Calculated properties

We ran CHGNet 0.3.0 (machine-learned potential) on MgScTi4Co6 (space group I4/mmm) (at 5 GPa) and found that its V/N is 13.2 A^3/atom. When Al7P2As3Sb2 (space group Cm) is calculated with GGA-PBEsol, the hole effective mass (harmonic mean over directions) is 0.303 mₑ.